Computed values

| Crystal | Symmetry | Theory | Remark | Formation enthalpy [eV atom⁻¹] |
|---|---|---|---|---|
| CaScGe2 | Amm2 | HSE06 | doubtful: it includes the strain energy of another functional's geometry | -0.68 |
| InZr4MgC2 | No. 187 | OFR2 | - | -0.69 |
| ordered Cd0.25Hg0.75Se0.75Te0.25 | No. 8 | LAK | doubtful: it includes the strain energy of another functional's geometry | -0.19 |
| SrPdF6 | R-3m | LDA | doubtful: it includes the strain energy of another functional's geometry | -2.58 |
| PtHfSi | No. 186 | LDA | - | -1.07 |
| LaRhAs | P63/mmc | SevenNet-l3i5 (machine-learned potential) | - | -1.17 |
| CsBr2 | C2/m | PBEsol | - | -1.41 |
| Sn2CuIn | P4/mmm | HSE06 | - | 0.22 |
| Ga3AlAs4 | P3m1 | r²SCAN | - | -0.49 |
| TiIrRhGa | I-4m2 | r²SCAN+SOC | - | -0.91 |
| CuAgHf | No. 129 | PBEsol | - | -0.07 |
| Zn3SeTe2 | No. 44 | MS-B86bl | - | -0.49 |